DFT results

Zr3Si3N8 [R3] / PBE / m_e*: 0.97 m_e
cotunnite-type SrH2 [Pnma], -1.2% biaxial strain in the (001) plane / WC / m_e*: 0.56 m_e
TiO2 [Fd-3m], +2.4% isotropic strain within the (001) plane / PBEsol / m_e*: 0.96 m_e [measured: unstrained TiO2 (anatase, I41/amd): electron mass = 1 m_e (single crystal)]
orthorhombic FeS2, +2% isotropic strain within the (001) plane / r2SCAN / m_e*: 1.54 m_e
Sr2CaTi2O7 [I4mm], +2.25% shear strain between [001] and [110] / PBE (remark: doubtful: the cells may differ in a second way, such as a distortion that only some of them made, so their differences needn't come from the stated change) / m_e*: 0.65 m_e
InScN2 [C2/m] / PBEsol / m_e*: 0.44 m_e
HCl [I4mm], external pressure of 3 GPa / GLLB-SC / m_e*: 0.65 m_e
Ge2BiInS5 [P3m1] / TASK (remark: doubtful) / m_e*: 0.31 m_e
Sr2HgGa2O6 [R-3m] / PBE+D3 / m_e*: 0.22 m_e
rock-salt RbF / PBEsol / m_e*: 0.48 m_e
ZnIn2Se4 [Aem2], -2.4% biaxial strain in the (001) plane / PBEsol / m_e*: 0.09 m_e
PbSiCl6 [P312], +0.75% shear strain between [11-20] and [0001] / PBEsol+D3 (remark: doubtful) / m_e*: 1.61 m_e
HfSi5C6 [P3m1] / PBE / m_e*: 1.31 m_e
NaScHf2O6 [I-42m], at 8 GPa / optB88-vdW (remark: doubtful) / m_e*: 4.52 m_e
SnWO5 [Pmc21] / PBEsol / m_e*: 0.55 m_e
Al3AsSb2 [P3m1] / WC / m_e*: 0.09 m_e
perovskite LaInO3, uniaxial strain ε = +0.75% along [010] / PBE / m_e*: 0.48 m_e
RbLiO8Br2 [R3m] / LDA / m_e*: 0.73 m_e
SnSi2O6 [C2], with the lattice vectors of TiSi2O6 / PBEsol / m_e*: 0.59 m_e
Mg3HgZn2O6 [Cm] / PBEsol / m_e*: 0.23 m_e
rock-salt SrS [Fm-3m], external pressure of 4.5 GPa / TASK / m_e*: 0.41 m_e
PbZnTe2 [P-4m2] / LAK / m_e*: 0.24 m_e
In5BN6 [P31m] / r2SCAN+D3(BJ)-ATM / m_e*: 0.07 m_e
H4MnO2BrCl [Cm] / MS2 (remark: doubtful) / m_e*: 2.49 m_e
Mn2SSe [C2/m], ε = +1.6% along [001], all other strain components zero / LDA (remark: doubtful) / m_e*: 0.82 m_e
W3MoO12 [Pmm2], +2.25% (001) biaxial strain, out-of-plane dimension fixed / PBE (remark: doubtful) / m_e*: 0.24 m_e
Ga7AlP8 [P-4m2], +2.4% isotropic strain within the (001) plane / r2SCAN+D3(BJ) / m_e*: 0.33 m_e
YLuSe2F2 [R-3m], +1.6% (0001) biaxial strain, out-of-plane dimension fixed / PBE / m_e*: 0.54 m_e
Sr4IBr7 [Cm], on the lattice of Ca4IBr7 / PBEsol / m_e*: 0.41 m_e
HfSnS4 [P-3m1], external pressure of 0.5 GPa / LDA / m_e*: 0.41 m_e
HfZr2TiO8 [Pm], uniaxial strain ε = +2.4% along [100] / PBE+U / m_e*: 1.12 m_e
Ge2Ga2O5 [P-3m1] / rev-vdW-DF2 / m_e*: 0.97 m_e